DFT results

| compound | space group | system | method | remark | result |
|---|---|---|---|---|---|
| Li2TlAsS4 | #121 | (100) surface, 13.2 Å film | HSE06 | - | calculated energy band gap 2.6 eV |
| Sc2Rh4ZnSn | #166 | - | PET-OMat-S (machine-learned potential) | - | formation energy -0.8 eV/atom |
| SrYCuS3 | P21/m | - | HSE06 | - | cell volume per atom 23 Å3/atom |
| CoPd2Ni5 | #71 | (001) surface, 7.5 Å film | r2SCAN+rVV10 | doubtful: it includes the strain energy of another functional's geometry | γ_surf 2.5 J/m^2 |